Computed values

Formula; Space group; Case; lab value; Functional; Remark; Result
orthorhombic Bi3NbO7; C2221; ε_biax = +1.6% in the (010) plane; -; GW (G₀W₀@r2SCAN); -; calculated Eg^dir 3.046 eV
cubic K2CaPbBr6; Fm-3m; -; -; hybrid DFT (HSE06); -; "calculated Eg^dir 4.633 eV; mh* (harmonic average over directions) 1.143 m0; median photon energy hν for optical transitions 8.184 eV"
tetragonal Fe5Pt3; I-4m2; -; -; DFT (r2SCAN); -; "theoretical density 13.28 g cm⁻³; mean NN distance 2.609 Å; unit-cell edge length a 3.806 Å; c-axis length 14.92 Å; average of the 12 shortest interatomic distances from the Fe site 2.666 Å"
triclinic C5H9I4Hg2NO2; P1; -; -; HSE06+D3; -; volume 17.8 Å3/atom
tetragonal MoCr7; I4/mmm; under an applied pressure of 6 GPa; -; DFT (PBEsol); -; volume 11.5 Å3/atom
rhombohedral MgSc2ZrO6; R3; -; -; MACE-MPA-0 (machine-learned potential); -; lowest Γ-point phonon frequency excluding acoustic modes (imaginary reported as negative) 177.2 cm⁻¹
tetragonal CsKNa2Te2; P4mm; -; -; DFT (PBEsol); -; volume 36.9 Å3/atom
trigonal TiMoReS6; P3m1; under an applied pressure of 1 GPa; -; hybrid DFT (HSE06); -; calculated energy band gap 0.00 eV
triclinic cupric tungstate; -; ε_biax = -1.2% in the (001) plane; unstrained CuWO4 (P-1): band gap = 2.3 eV; WC; -; calculated energy band gap 0.00 eV
rhombohedral B7N3As2Sb2; R3m; -; -; DFT (PBEsol); -; density of states within about 0.4 eV of the Fermi energy 0.141 states/eV per atom
triclinic PdTe2Br6; P-1; -; -; r2SCANh; -; calculated Eg^dir 2.215 eV
rhombohedral Ga6AlSb6As; R3m; under an applied pressure of 2 GPa; -; DFT (r2SCAN); -; volume 27.2 Å3/atom
trigonal Y3Zn2Ga; P-3m1; under biaxial strain of +2.4% in the (0001) plane, other dimensions fixed; -; DFT (r2SCAN); -; calculated energy band gap 0.00 eV
rhombohedral Mg2InVO6; R3; -; -; DFT (PBEsol); -; "elastic constant C13 73.81 GPa; elastic constant C33 210.9 GPa; elastic constant C44 58.16 GPa; Poisson's ratio (Voigt–Reuss–Hill average) 0.293; speed of sound (longitudinal, polycrystalline) 6.893 km/s; speed of sound (shear waves, polycrystal) 3.731 km/s"
tetragonal Ti3NbAl2; P4/mmm; -; -; DFT-LDA; -; density of states within about 0.2 eV of the Fermi energy 0.804 states/eV per atom
rhombohedral Ni3Ga2Se2; R-3m; -; -; vdW-DF-cx; -; density of states within about 0.2 eV of the Fermi energy 0.550 states/eV per atom
tetragonal Ga2SiSe; I-42d; -; -; DFT (r2SCAN); -; volume 23.1 Å3/atom
tetragonal CaIn2Sb; P4/mmm; under an applied pressure of 4.5 GPa; -; AM05; doubtful; average Fermi velocity 7.862 10⁵ m/s
BaMgAg2P2O8; P-3; -; -; B1WC; -; calculated energy band gap 3.97 eV
monoclinic MgSn2O3; C2/m; ε_biax = -3% in the (001) plane; -; DFT-LDA; -; average electron effective mass 0.61 m0
tetragonal Zn2InAs2; I4/mmm; -; -; DFT (r2SCAN); -; density of states within about 0.2 eV of the Fermi energy 0.316 states/eV per atom
A15 trivanadium silicide; Pm-3n; [110]–[001] shear strain: +0.75%; -; TM; doubtful: the cell isn't fully relaxed; "density of states within about 0.2 eV of the Fermi energy 1.471 states/eV per atom; energy relative to the unstrained structure 0.865 meV atom⁻¹; shear component of the stress tensor 0.531 GPa"
triclinic C18H10F6; P-1; -; -; DD-PBE0; -; calculated Eg^dir 2.926 eV
rhombohedral MgLa2SnO6; R-3; -; -; SCAN; -; calculated energy band gap 4.94 eV
tetragonal ScRhGaAl4; P4/mmm; -; -; DFT (PBEsol); -; volume 16.6 Å3/atom
orthorhombic GaAlS3; Cmc21; ε_biax = -0.75% in the (010) plane; -; HSE06+D3; -; "largest Al–ligand distance in the first coordination shell 2.473 Å; out-of-plane strain ε⊥ for the (010) orientation 0.487 %"
orthorhombic Li12As2BiP; Imm2; -2.4% uniaxial deformation along [010]; -; DFT (PBEsol); -; "energy relative to the unstrained structure 2.880 meV atom⁻¹; uniaxial stress σ (positive in tension) -2.334 GPa"
Ba2PdNiSb2; P-6m2; +1.2% biaxial strain in the (0001) plane; -; hybrid DFT (HSE06); -; calculated energy band gap 0.00 eV
Mn2PtPdNi2; P4/mmm; at 4 GPa; -; DFT (PBEsol); -; calculated energy band gap 0.00 eV
rhombohedral CaFeAs2O6; R3; -; -; CAM-B3LYP; -; "strong-absorption onset (α = 10 μm⁻¹) 4.463 eV; 589 nm reflectivity 10.09 %; RI at 589 nm 1.931; optical extinction coefficient at a wavelength of 589 nm 0.000; RI at 193 nm 1.638; optical extinction coefficient at a wavelength of 193 nm 0.361"
orthorhombic MoRu4Al3; Cmmm; 33% unlike-species pairs, Cmmm ordering; -; DFT (PBEsol); doubtful: it relaxed to a cell whose proportions differ from the given one's by over 8%; volume 13.5 Å3/atom
SrCu2CdSb2; P-3m1; -; -; hybrid DFT (HSE06); -; calculated energy band gap 0.00 eV